Computed values

Calculations on a pair made of yttrium at the zirconium position and niobium at the zirconium position in monoclinic zirconia (charge state -1, total spin 1/2, approximate point group C1) with hybrid DFT (HSE06) yield a N↑ − N↓ summed over all Nb atoms of 0.76 electrons, a N↑ − N↓ summed over all O atoms of 0.19 electrons, a N↑ − N↓ summed over all Y atoms of 0.00 electrons and a N↑ − N↓ summed over all Zr atoms of 0.05 electrons.